First-principles data

At the HSE level, cubic Laves phase YbRh2 shows a DOS near EF (about ±0.4 eV) of 1.356 states/eV per atom, a spin polarization ratio near the Fermi energy of -13.69 % and a largest atomic spin magnetic moment of 0.100 Bohr magnetons.

At the HSE level, a neutral Ge-site vacancy (V_{Ge}) (site 10 of 10) in Ge10Si5C (space group P1) (32 atoms per supercell) (remark: doubtful: the average over energy may be far from the value at the Fermi level itself, and can even change the other way) shows a DOS near EF (about ±0.4 eV) of 0.053 states/eV per atom.

At the BEEF-vdW level, a neutral Fe-site vacancy (V_{Fe}) (site 2 of 2) in HfFe6Ga6 (space group Immm) (26 atoms per supercell) shows a DOS near EF (about ±0.4 eV) of 0.654 states/eV per atom, a spin polarization ratio near the Fermi energy of -17.38 %, a total magnetic moment per cell of 20.29 Bohr magnetons and a largest atomic spin magnetic moment of 2.093 Bohr magnetons.

According to GGA-PBEsol, a neutral Ru-site vacancy (V_{Ru}) (next to 2 Al, 3 Ni, 3 Ru and 6 Ti) in Ti2Ru2NiAl (space group P3m1) (36 atoms per supercell) has a DOS near EF (about ±0.4 eV) of 0.726 states/eV per atom.

At the SOGGA level, Mn4Al3Zn (space group I4/mmm) shows a DOS near EF (about ±0.4 eV) of 0.640 states/eV per atom, a spin polarization ratio near the Fermi energy of -37.73 % and a largest atomic spin magnetic moment of 2.582 Bohr magnetons.

According to HSE12s, a neutral Ta-site vacancy (V_{Ta}) (next to 4 Ir, 4 Rh and 4 Ta) in Ta3IrRh2 (space group P4/mmm) (24 atoms per supercell) has a DOS near EF (about ±0.4 eV) of 0.621 states/eV per atom.

At the r²SCAN+D3(BJ)-ATM level, Pt3In2 (space group P63/mmc) (remark: doubtful) shows a DOS near EF (about ±0.4 eV) of 0.207 states/eV per atom.

According to rev-vdW-DF2, Sc on the Nb site (Sc_{Nb}) (site 2 of 2) in NbSe2 (space group P6_3/mmc) (1 in every 12 substituted) has a DOS near EF (about ±0.4 eV) of 0.603 states/eV per atom.